DFT (r2SCAN) gives AuMg<sub>4</sub>PdPt<sub>2</sub> in R-3m, no. 166 a D(E<sub>F</sub>) with spin-orbit interaction of 0.33 per eV per atom.
DFT (r2SCAN) gives YHgPb2 in P4/mmm a D(E<sub>F</sub>) with spin-orbit interaction of 0.54 per eV per atom.
DFT (r2SCAN) predicts that CrIrMoNi in Pmmm, no. 47 has a D(E<sub>F</sub>) with spin-orbit interaction of 0.51 per eV per atom.
DFT (r2SCAN) gives Au<sub>3</sub>Ge<sub>4</sub>Sr<sub>2</sub>Zn in P-4m2, no. 115 a D(E<sub>F</sub>) with spin-orbit interaction of 0.33 per eV per atom.
DFT (r2SCAN) predicts that SiTa<sub>2</sub> in Pnma, no. 62 has a D(E<sub>F</sub>) with spin-orbit interaction of 0.28 per eV per atom and a cohesive energy E<sub>c</sub> including the spin-orbit interaction of 7.15 eV atom⁻¹.
r²SCAN+rVV10 predicts that Tl3InCr2Se6 in C2/m has a D(E<sub>F</sub>) with spin-orbit interaction of 0.06 per eV per atom.
DFT (r2SCAN) predicts that Y3IrAl3GeSi in P-6 has a D(E<sub>F</sub>) with spin-orbit interaction of 0.25 per eV per atom.
DFT (r2SCAN) predicts that Ir<sub>2</sub>YZn<sub>3</sub> in P6/mmm, no. 191 has a D(E<sub>F</sub>) with spin-orbit interaction of 0.33 per eV per atom and a cohesive energy E<sub>c</sub> including the spin-orbit interaction of 4.11 eV atom⁻¹.
DFT (r2SCAN) gives CuNiSnY in F-43m, no. 216 a D(E<sub>F</sub>) with spin-orbit interaction of 0.39 per eV per atom.
DFT (r2SCAN) gives LaTiIr2Zn in I-4m2 a D(E<sub>F</sub>) with spin-orbit interaction of 0.52 per eV per atom and a cohesive energy E<sub>c</sub> including the spin-orbit interaction of 5.27 eV atom⁻¹.
DFT (r2SCAN) gives Co<sub>3</sub>MnPt<sub>12</sub> in P4/mmm, no. 123 a D(E<sub>F</sub>) with spin-orbit interaction of 0.83 per eV per atom and a cohesive energy E<sub>c</sub> including the spin-orbit interaction of 5.14 eV atom⁻¹.
DFT (r2SCAN) gives Ni<sub>14</sub>SbV in P4/mmm, no. 123 a D(E<sub>F</sub>) with spin-orbit interaction of 1.19 per eV per atom.